First-principles data

orthorhombic CsK₂CdF₅ (#71), v(F)⁰ center (next to 2 Cd), 36-atom cell, from the pure elements by SevenNet-l3i5 (machine-learned potential) → ΔEf 3.81 eV
tetragonal InSn₃Te₄ (#123), Ga(Sn) center (site 1 of 2), 1 in 12 by DFT-PBEsol (remark: doubtful) → substitutional energy 0.19 eV
Cs5H4Br (C2/m) by DFT (r2SCAN) → atomic volume 36.2 Å^3/atom
tetragonal MgIn₅Se₈ (#119), Cᵢ⁰ center, 28-atom cell, from the pure elements by DFT (r2SCAN) → ΔEf 3.80 eV
tetragonal Y₃CuZnAg (#139) by PET-OMAD-S (machine-learned potential) → B0 68 GPa
Nb2C (P-3m1), Ga substituting for Nb, 1 in 18 by MS0 → electronic DOS in a window of about ±0.4 eV centered on the Fermi energy 0.405 states/eV per atom
tetragonal ScTiNi₂ (110) surface (#123), 4.3 Å film by DFT-PBEsol → electronic DOS in a window of about ±0.2 eV centered on the Fermi energy 1.042 states/eV per atom
Ti3RuZn2 (P4/mmm) by DFT (r2SCAN) → atomic volume 14.9 Å^3/atom
monoclinic Ga₄Al₂PAs₅ (#6), v(Al)⁰ center (site 2 of 2), 24-atom cell, from the pure elements by DFT (r2SCAN) (remark: doubtful) → ΔEf 4.22 eV
tetragonal NaAlSe₂ (110) surface (#122), 9.4 Å film by revTPSS → electron affinity χ 2.66 eV
hexagonal BaCaAs₂ (11-20) surface (#187), 14.2 Å film by HISS+SOC (remark: doubtful: it includes the strain energy of another functional's geometry) → surface formation energy 0.81 J m⁻²
Zr₄N₅, (100)-oriented film, about 11 Å thick, with P for the outermost N by DFT (LDA) → electronic DOS in a window of about ±0.2 eV centered on the Fermi energy 0.164 states/eV per atom
Mg2ZnS2Se (Cmc21), (100) surface, 6.0 Å film by hybrid DFT (HSE06) → E_vac − E_VBM 6.37 eV
tetragonal BaIn₄Ge₂ (#136) by hybrid DFT (HSE06) → electronic DOS in a window of about ±0.4 eV centered on the Fermi energy 0.421 states/eV per atom
Cs2LiCrI6 (P-3m1), Te substituting for I, 1 in 18 by DFT-PBEsol → theoretical energy gap between occupied and unoccupied states 0.128 eV
rhombohedral PtCoO₂ (#166), Sn(Co) center, 1 in 7 by OFR2 (remark: doubtful: it includes the strain energy of another functional's geometry) → substitutional energy 1.40 eV
TiTaPt2Al4 (Pmm2), neutral Al vacancy (site 2 of 4), 32-atom cell by hybrid DFT (HSE06) → electronic DOS in a window of about ±0.4 eV centered on the Fermi energy 0.482 states/eV per atom
PbPdO2 (Imma), neutral O vacancy, 32-atom cell, from the pure elements by DFT (r2SCAN) → ΔEf 2.94 eV
RbK2Bi (P-6m2), (11-20) surface, 9.3 Å film by DFT-PBEsol → surface formation energy 0.26 J m⁻²
Sc7Rh2Se2 (Imm2), (010) surface, 21.0 Å film by r2SCAN+SOC → work function φ 3.79 eV
tetragonal Ta₅Mo₄Pt (#123) by optB88-vdW → electronic DOS in a window of about ±0.2 eV centered on the Fermi energy 0.761 states/eV per atom
triclinic La₃Y₃PSb₅ (#1) by DFT-PBEsol → theoretical band gap 0.00 eV
monoclinic Pd₃PtSi₈ (#12) by DFT-PBEsol → formation energy per atom -0.36 eV per atom
quadruple perovskite CaPd₃V₄O₁₂, Ga(V) center, 1 in 8 by DFT (r2SCAN) → substitutional energy 2.25 eV